Formula; Space group; Case; Functional; Remark; Result; experiment
Li3TlF6; R3; -; DFT-HSE06; -; calculated band gap 5.19 eV; -
CsInSb4; C2; temperature: 600, bands: hse06, carriers: electrons, doping: 19; AMSET without the carriers' screening of phonons (r2SCAN's bands fitted to HSE06's, with spin-orbit coupling); -; "mobility of electrons at 600 K by AMSET 41 cm²/(V s); mobility of electrons at 600 K by AMSET along the second-best axis 36 cm²/(V s); share of polar phonons in the pure crystal's scattering of electrons at 600 K 86 %; rate at which polar phonons scatter electrons in the pure crystal at 600 K 84.5 per ps; mobility with 10¹⁹ electrons per cm³ at 600 K by AMSET 33 cm²/(V s); conductivity with 10¹⁹ electrons per cm³ at 600 K by AMSET 53 S/cm"; -
AlTeBr; Pbca; -; DFT-r2SCAN; -; electronic permittivity by r2SCAN 4.76; -
TeS4O14; P21/c; -; r2SCAN+rVV10; -; bulk modulus 21 GPa; -
corundum-type vanadium sesquioxide(10-14) slab; R-3c; -; DFT-r2SCAN; -; surface energy 1.61 J/m2; -
Ca3Ag4I10; C2/m; -; DFT-r2SCAN; -; magnetic moment 0.00 μB/atom; -
RbBiO2(010) slab; C2/c; -; DFT-r2SCAN; -; ionization potential 3.84 eV; -
Fe3Co3Rh2; P4/mmm; -; DFT-r2SCAN; -; volume 12.3 Å³/atom; -
ZrSn2O6; Pmn21; -; DFT-r2SCAN; -; "density 6.34 g/cm³; energy above competing phases 23 meV/atom; cohesive energy 5.72 eV/atom"; -
Cu9Al3Ge; P-43m; -; r2SCAN, for the best-conducting or the mean polarisation; -; energy of the lowest plasmon for the best-conducting or the mean polarisation 16.16 eV; -
Mg4B6O13; I-43m; -; DFT-HSE06; -; calculated band gap 6.76 eV; -
Si2C (disilicon carbide); P42/ncm; temperature: 900, bands: hse06, carriers: holes, doping: 19; strained cells' levels (r2SCAN, without spin-orbit coupling); -; holes' deformation potential 0.6 eV; -
AgBiO2; Pc; -; optB86b-vdW; -; volume 16.6 Å³/atom; -
LiAl(CN2)2(110) slab; I-42d; -; DFT-r2SCAN; -; surface energy 0.74 J/m2; -
Cs2PbF6; P-3m1; -; r2SCAN0; without LO-TO splitting; highest zone-center phonon 539 cm-1; -
NiAs-type magnesium telluride; -; -; AMSET without the carriers' screening of phonons (r2SCAN's bands fitted to HSE06's, with spin-orbit coupling); -; "mobility of holes at 600 K by AMSET 11 cm²/(V s); peak power factor with holes at 600 K by AMSET 9.8 μW/(cm K²); Seebeck coefficient with 10¹⁹ holes per cm³ at 600 K by AMSET 386 μV/K; peak figure of merit with holes at 600 K for an assumed lattice 0.38; mobility of holes at 600 K by AMSET along the second-best axis 6 cm²/(V s); rate at which polar phonons scatter holes in the pure crystal at 600 K 217.9 per ps"; -
Ba3SrGa4Al2O12Te; Cm; -; DFT-r2SCAN; -; "shear modulus 32 GPa; Young's modulus 85 GPa"; -
fluorite-type copper dialuminide; -; -; DFT-r2SCAN; -; magnetic moment 0.00 μB/atom; -
Ta2V4O9; P3c1; -; r2SCANh; -; magnetic moment 0.00 μB/atom; -
CaTaN2; Fd-3m; -; DFT-r2SCAN; -; "density 8.60 g/cm³; energy above competing phases 37 meV/atom; states at Fermi level 0.22 per eV per atom"; -
CoRu3Sb9Te3; R3; -; DFT-r2SCAN; -; "density 7.69 g/cm³; energy above competing phases 10 meV/atom; cohesive energy 3.59 eV/atom"; -
Ti4VB2S2; Cmce; -; DFT-PBEsol; -; bulk modulus 181 GPa; -
NaLaThRuAsO2Te; P4/nmm; -; r2SCAN with the coupling to phonons; -; Sommerfeld coefficient γ in r2SCAN 7.15 mJ/(mol K²); -
Li3Mn5Te8; P-4m2; -; DFT-r2SCAN; -; "largest atomic moment 4.31 μB; magnetisation 0.52 T; size of the spin polarisation at Fermi level 100 %; lead of parallel spins over the best other order 29 meV per magnetic atom"; -
Mg2Al2Ta2O9; P-3c1; -; DFT-r2SCAN; -; magnetic moment 0.00 μB/atom; -
Si2TeS3; C2; -; r2SCAN+rVV10; -; "shear modulus 19 GPa; Young's modulus 47 GPa"; -
HfSi2 (hafnium disilicide); Fddd; -; DFT-r2SCAN; -; calculated band gap 0.00 eV; HfSi2 (Cmcm): band gap = 0 eV (metallic, no gap)
SnSO4 (stannous sulfate); P-1; -; r2SCAN+rVV10; -; formation energy -1.50 eV/atom; SnSO4 (Pnma): formation enthalpy = -887 kJ/mol (298.15 K)
InGaTe2; I4/mcm; -; HSE06+D3; -; formation energy -0.35 eV/atom; -
CaSc2Hf3Co4Bi4Te2; P3m1; -; DFT-r2SCAN; -; volume 21.9 Å³/atom; -
MgAu2Ga; P63/mmc; -; DFT-r2SCAN; -; "spin polarisation of the current, negative for the minority spin 0.00 %; lowest plasma frequency of any direction 4.24 eV; highest plasma frequency of any direction 7.29 eV; resistivity times mean free path 14.3 10⁻¹⁶ Ω m²; resistivity times mean free path, along the best axis 11.5 10⁻¹⁶ Ω m²; resistivity times mean free path, along the worst axis 27.4 10⁻¹⁶ Ω m²"; -
Ga2GeO5; Pbcm; -; DFT-r2SCAN; -; calculated band gap 3.26 eV; -